Simulation summary

Calculations on the (10-10) surface plane of PtCuSn2 in P-3m1 (3.5 Å film) with RPBE yield a work function of 4.1 eV.